[HSE06 ΔSCF] Al2O3 on 4H-SiC(0001), O atom (bonded to 1 H at 0.97 Å, 1 Si at 1.73 Å and 1 Al at 1.93 Å; bonded to the added H; 0.8 Å into the amorphous Al2O3 from the interface at the Si face (0001) of 4H-SiC) at interstitial H (charge +1; 1.2 Å into the amorphous Al2O3 from the interface at the Si face (0001) of 4H-SiC) in a stack (remark: atoms' shifts narrowly missed their lab check; one small model of the interface): change in the same atom's O 1s binding energy on introducing the defect = 3.74 eV
[LAK ΔSCF on r²SCAN geometries] a-In–Ga–Zn–O with cation ratio In:Ga:Zn = 4:1:1, O atom (neighbours Ga at 1.83 Å (which has 4 O), Zn at 2.02 Å (4 O), In at 2.09 Å (5 O); 2.58 Å from the defect) at an O vacancy (charge +2; the missing O was bonded to 2 In, 1 Ga and 1 Zn; nearest metals Zn at 2.2 Å, Ga at 2.3 Å, In at 2.5 Å, In at 2.5 Å and Ga at 3.2 Å) (remark: not checked against measurements; a learned potential made the glass; includes a lasting rearrangement of the glass; without the cell's charged background, about 0.2 eV higher per unit of positive charge): O 1s BE shift vs. mean O BE of the defect-free film = 0.45 eV
[PBEsol ΔSCF on r²SCAN geometries] monoclinic hafnia [P2_1/c, no. 14], Ta_Hf-In_Hf complex, charge 0, atom: O with 1 Ta at 1.93 Å, 1 Hf at 2.08 Å and 1 In at 2.29 Å, 1.9 Å from the defect (remark: such values missed their lab check): ΔEB(O 1s) relative to the same site in the perfect lattice = 0.03 eV, O 1s BE shift referenced to the mean over O sites in the pristine host = -0.21 eV
[r²SCAN ΔSCF] alpha-quartz germania, V_O-V_O complex, charge +2, atom: O with 3 Ge at 1.88 to 1.92 Å, 1.9 Å from the defect (remark: such values missed their lab check; an unsure alignment): O 1s BE shift vs. pristine crystal = 2.34 eV, initial-state component of the oxygen 1s XPS chemical shift, referenced to the defect-free host = 2.64 eV
[HSE06 ΔSCF on r²SCAN+rVV10 geometries] (101) face of alpha-cristobalite SiO2 carrying 4.9 hydroxyls per square nanometre as single silanols, O atom (in C4H10BO2; bonded to B and C; one of 2 alike) of the adsorbed product of the step O-H* + B(OEt)3 → O-B(OEt)2* + EtOH, adsorbed at an areal density of 0.61/nm² (remark: not checked against measurements; the product may have lower forms): core-level O 1s binding-energy shift (relative to O bonded to B and C in gaseous B(OEt)3) = 0.10 eV
[LAK ΔSCF on r²SCAN geometries] amorphous In-Ga mixed oxide with a molar In-to-Ga ratio of 2:1, O atom (neighbours Ga at 1.88 Å (which has 4 O), In at 2.18 Å (5 O), In at 2.19 Å (6 O), In at 2.22 Å (5 O); 3.11 Å from the defect) at interstitial H (charge -1; as H on metal; nearest metals In at 1.9 Å, In at 2.3 Å, Ga at 3.0 Å, Ga at 3.1 Å and In at 3.2 Å) (remark: not checked against measurements; a learned potential made the glass; usually not the lowest form at this charge; without the cell's charged background, about 0.2 eV higher per unit of positive charge): O 1s BE shift vs. mean O BE of the defect-free film = 0.47 eV
[HSE06 ΔSCF on r²SCAN geometries] amorphous In-Ga mixed oxide with a molar In-to-Ga ratio of 1:5, O atom (neighbours Ga at 1.84 Å (which has 4 O), Ga at 1.86 Å (4 O), In at 2.15 Å (5 O)), quenched structure 6, no defects (remark: not checked against measurements; a learned potential made the glass): O 1s BE shift vs. mean O BE of the defect-free film = 0.27 eV
[PBEsol ΔSCF on HSE06 geometries] SiO2/Si(001) stack (structure 3), O atom (bonded to 2 Si at 1.59 to 1.70 Å with an angle of 151°; 3.8 Å from the defect's centre; 0.2 Å into the Si from the interface) at a Si vacancy (charge +1; spin moment 1 μB; 3.4 Å into the Si from the interface) in a stack (remark: atoms' shifts narrowly missed their lab check; one small model of the interface; the mean of any spin-split line; atoms move off their sites; the defect has rebonded away from its first site): change in the same atom's O 1s binding energy on introducing the defect = 0.88 eV
[LAK ΔSCF on r²SCAN geometries] amorphous In-Zn mixed oxide with a molar In-to-Zn ratio of 2:1, O atom (neighbours In at 2.04 Å (which has 4 O), In at 2.10 Å (5 O), In at 2.34 Å (5 O), In at 2.47 Å (6 O); 2.39 Å from the defect) at an O vacancy (charge +2; the missing O was bonded to 3 In and 1 Zn; nearest metals In at 2.3 Å, In at 2.3 Å, In at 2.6 Å, Zn at 2.7 Å and In at 3.3 Å) (remark: not checked against measurements; a learned potential made the glass; includes a lasting rearrangement of the glass; without the cell's charged background, about 0.2 eV higher per unit of positive charge): O 1s BE shift vs. mean O BE of the defect-free film = 0.41 eV
[r²SCAN ΔSCF] amorphous Ga-Zn mixed oxide with a molar Ga-to-Zn ratio of 2:1, O atom (neighbours Ga at 1.86 Å (which has 4 O), Ga at 1.89 Å (4 O), Ga at 1.95 Å (3 O); 3.18 Å from the defect) at an O vacancy (charge 0; the missing O was bonded to 2 Ga and 1 Zn; nearest metals Zn at 1.6 Å, Ga at 1.7 Å, Ga at 2.4 Å, Ga at 3.1 Å and Ga at 3.2 Å) (remark: not checked against measurements; a learned potential made the glass): O 1s BE shift vs. mean O BE of the defect-free film = 0.09 eV
[LAK ΔSCF on r²SCAN geometries] a-In–Ga–Zn–O with cation ratio In:Ga:Zn = 10:1:1, O atom (of a hydroxyl; neighbours In at 2.14 Å (which has 6 O), In at 2.20 Å (5 O), In at 2.39 Å (6 O); H at 0.974 Å; 0.97 Å from the defect) at an O vacancy holding two H (charge +2; as one H on metal and a hydroxyl; the missing O was bonded to 2 In and 1 Ga; nearest metals Ga at 1.8 Å, In at 2.0 Å, In at 2.3 Å, In at 3.2 Å and In at 3.5 Å) (remark: a learned potential made the glass; without the cell's charged background, about 0.2 eV higher per unit of positive charge): O 1s BE shift vs. mean O BE of the defect-free film = 1.93 eV
[HSE06 ΔSCF on r²SCAN geometries] non-crystalline Ga2O3, O atom (neighbours Ga at 1.83 Å (which has 4 O), Ga at 1.89 Å (4 O), Ga at 1.94 Å (5 O)), quenched structure 6, no defects (remark: not checked against measurements; a learned potential made the glass): O 1s BE shift vs. mean O BE of the defect-free film = 0.45 eV